First-principles data

| Formula | Symmetry | Case | Method | Result |
|---|---|---|---|---|
| MgCd2SeTe2 | P3m1 | - | DFT (r2SCAN) | lattice constant a 4.499 Å; lattice constant c 11.04 Å |
| Zn6S5Se | P3m1 | Al substituting for Zn (site 4 of 6), 1 in 18 | DFT-PBE | lattice constant a 3.901 Å; lattice constant c 19.11 Å; mean distance from the doped site to its 4 nearest neighbours 2.317 Å; change in volume per atom 1.515 % |
| tetragonal strontium hafnium tin oxide Sr$_2$HfSnO$_6$ | #87 | - | DFT (LDA) | lattice constant a 5.638 Å; lattice constant c 8.158 Å; density 7.280 g/cm³; mean distance to the nearest neighbour 2.143 Å; shortest distance between two atoms 2.037 Å |
| rhombohedral KYF$_2$I$_2$ | #160 | - | PBE+D3(BJ) | lattice constant a 4.194 Å; lattice constant c 32.09 Å |